First-principles data

At the r2SCAN+rVV10 level, the band of the Si-O stretch of O bonded to Mg and Si (one mode per cell) at the reacting site after the step Mg-O-H* + Hf(NMe2)4 → Mg-O-Hf(NMe2)3* + HNMe2 (earlier: MgCp2 binds at O-H and loses Cp as CpH, then H2O replaces the grafted group's Cp with OH, releasing CpH) on α-cristobalite SiO2(101) surface with 4.9 single silanol groups per nm² (1.6 nm² supercell) (remark: the product may have lower forms) shows an average bond length for the stretching mode of 1.571 angstrom and an axial component of the bond's Cartesian interatomic force constant of 36.5 eV/Å².